chlorinated m-HfO2(-111) with 2.3 singly coordinated and 6.9 bridging Cl per nm², one impact of a neutral 15 eV Ar atom, incident along the surface normal, impact point 0.1 Å from the centre of the widest gap among the topmost atoms, path 0.14 Å from O at 0.6 Å below the top and 1.89 Å from Hf at 0.1 Å below the top, substrate at 0 K, depths relative to the highest host atom, positive downward by r2SCAN molecular dynamics (remark: the total energy wasn't well conserved; one trajectory, not a mean) => E_kin,proj(t = 1.3 fs) 15.02 eV, E_kin,proj(t = 8.9 fs) 14.97 eV, E_kin,proj(t = 16.6 fs) 14.57 eV, E_kin,proj(t = 24.3 fs) 13.23 eV, E_kin,proj(t = 32.3 fs) 10.75 eV, E_kin,proj(t = 43.1 fs) 7.21 eV
clean β-Si3N4 (0001) surface after reconstruction, one impact of a neutral 50 eV Ar atom, θ = 75°, impact parameters 1.55 Å to N at 0.5 Å below the top and 1.64 Å to Si at 0.9 Å below the top, T = 0 K, depth z positive into the slab from the highest host atom, z < 0 above it by r2SCAN molecular dynamics (remark: one trajectory, not a mean) => E_kin,proj(t = 25.9 fs) 50.03 eV, E_kin,proj(t = 30.1 fs) 50.03 eV, E_kin,proj(t = 52 fs) 43.51 eV, E_kin,proj(t = 74 fs) 39.31 eV, E_kin,proj(t = 97.4 fs) 40.49 eV, E_kin,proj(t = 125.3 fs) 40.60 eV
reconstructed variant of F-bearing amorphous SiO2, one impact of a neutral 25 eV Kr atom, incidence normal to the surface, impact site 0.1 Å from the uppermost Si atom, passing 0.89 Å from F sitting 0.8 Å above the top and 0.10 Å from Si sitting 0.4 Å below the top, target at 0 K, depths relative to the host's topmost atom, positive down by r2SCAN molecular dynamics (remark: the total energy wasn't well conserved; one trajectory, not a mean; a learned potential made the glass) => E_kin,proj(t = 1.3 fs) 25.01 eV, E_kin,proj(t = 9.8 fs) 24.87 eV, E_kin,proj(t = 18.5 fs) 23.50 eV, E_kin,proj(t = 27.7 fs) 17.56 eV, E_kin,proj(t = 39.6 fs) 10.91 eV, E_kin,proj(t = 50.5 fs) 4.67 eV
reconstructed variant of F-bearing amorphous Al2O3, one impact of a neutral 5 eV H atom, 0° incidence (along the normal), aimed 0.1 Å from the top Al atom, passing an F 1.3 Å above the top at 0.84 Å and an Al at the top at 0.10 Å, slab temperature 0 K, depths from the uppermost host atom, positive into the slab by r2SCAN molecular dynamics (remark: one trajectory, not a mean; a learned potential made the glass) => E_kin,proj(t = 12.2 fs) 2.72 eV, E_kin,proj(t = 14.7 fs) 3.99 eV, E_kin,proj(t = 19.2 fs) 4.10 eV, E_kin,proj(t = 23.8 fs) 3.67 eV, E_kin,proj(t = 26.1 fs) 4.11 eV, E_kin,proj(t = 30.5 fs) 4.30 eV
adsorbate-free TiN(100), one impact of a neutral 5 eV H atom, along the surface normal, targeted 0.1 Å off the highest Ti atom, path 0.10 Å from Ti (0.2 Å deep) and 0.10 Å from N (2.2 Å deep), 0 K slab, depth zero at the host's highest atom, positive downward by r2SCAN molecular dynamics (remark: one trajectory, not a mean; leaves out the loss to the electrons, which may be larger) => E_kin,proj(t = 11 fs) 5.82 eV
bare W(100) surface, one impact of a neutral 25 eV He atom, 0° off-normal, 0 K slab, initial line of flight 1.18 and 1.79 Å from two W atoms of the top layer, depth z positive into the slab from the outermost host atom by r2SCAN molecular dynamics (remark: one trajectory, not a mean) => E_kin,proj(t = 12.5 fs) 14.93 eV, E_kin,proj(t = 15.3 fs) 11.60 eV, E_kin,proj(t = 30.4 fs) 3.37 eV, E_kin,proj(t = 46.3 fs) 10.67 eV, E_kin,proj(t = 87.4 fs) 2.96 eV, E_kin,proj(t = 140.3 fs) 2.86 eV
Si(111) with one chemisorbed chlorine atom on every atop site, one impact of a neutral 25 eV Ar atom, 0° incidence (along the normal), aimed 0.1 Å from the top Si atom, passing an Cl 2.1 Å above the top at 0.10 Å and an Si at the top at 0.10 Å, slab temperature 0 K, depths from the uppermost host atom, positive into the slab by r2SCAN molecular dynamics (remark: one trajectory, not a mean) => E_kin,proj(t = 1.2 fs) 25.01 eV, E_kin,proj(t = 7.1 fs) 24.94 eV, E_kin,proj(t = 13 fs) 23.95 eV, E_kin,proj(t = 19.3 fs) 17.37 eV, E_kin,proj(t = 24.1 fs) 6.87 eV, E_kin,proj(t = 39.1 fs) 0.56 eV
unsupported monolayer h-BN, one impact of a neutral 25 eV Ne atom, at normal incidence, trajectory 0.71 Å from an outermost B and 0.73 Å from an outermost N, 0 K substrate, depths referenced to the uppermost host atom, positive downward, negative above it by r2SCAN molecular dynamics (remark: one trajectory, not a mean) => E_kin,proj(t = 0.8 fs) 25.00 eV, E_kin,proj(t = 5 fs) 24.69 eV, E_kin,proj(t = 9.3 fs) 21.88 eV, E_kin,proj(t = 14.7 fs) 7.95 eV, E_kin,proj(t = 35.5 fs) 1.12 eV, E_kin,proj(t = 52.9 fs) 1.43 eV
GaN(0001) with an Cl to top-Ga ratio of 3:4, one impact of a neutral 25 eV Ar atom, θ = 0°, impact point 0.1 Å from the topmost atom, Cl, trajectory 0.13 Å from Cl sitting 2.1 Å above the top and 0.40 Å from top-level Ga, T = 0 K, at the instant of maximum force on the projectile by r2SCAN molecular dynamics (remark: the total energy wasn't well conserved; one trajectory, not a mean) => E_kin,proj 6.91 eV
bare Ge(100) p(2x2) slab with tilted dimers, one impact of a neutral 25 eV Ar atom, normal incidence, aimed 0.1 Å from the topmost Ge atom, impact parameters 0.10 Å to top-layer Ge and 1.87 Å to Ge lying 1.6 Å below the top, slab temperature 0 K, depth measured from the topmost host atom (negative above it) by r2SCAN molecular dynamics (remark: one trajectory, not a mean) => E_kin,proj(t = 1.2 fs) 25.00 eV, E_kin,proj(t = 7.1 fs) 24.87 eV, E_kin,proj(t = 13.1 fs) 24.07 eV, E_kin,proj(t = 19.2 fs) 20.51 eV, E_kin,proj(t = 26.6 fs) 4.10 eV, E_kin,proj(t = 31.3 fs) 0.23 eV